Calculated properties

* low-density a-InGaZnO4 (ρ = 5.24 g/cm³), Ga atom (bonded to 4 O; 3.38 Å from the defect) at interstitial H (charge +1; as a hydroxyl; nearest metals In at 2.8 Å, Zn at 2.9 Å, In at 3.0 Å, Zn at 3.0 Å and In at 3.1 Å): HSE06 on r2SCAN geometries (remark: such values missed their lab check; a learned potential made the glass; includes a lasting rearrangement of the glass) ⁷¹Ga quadrupole coupling constant (C_Q) 18.3 MHz
* a-Ga2O3, Ga atom (bonded to 4 O; 3.52 Å from the defect) at interstitial H (charge +1; as a hydroxyl; nearest metals Ga at 2.4 Å, Ga at 2.5 Å, Ga at 2.6 Å, Ga at 2.6 Å and Ga at 2.7 Å): HSE06 on r2SCAN geometries (remark: such values missed their lab check; a learned potential made the glass) ⁷¹Ga quadrupole coupling constant (C_Q) -15.0 MHz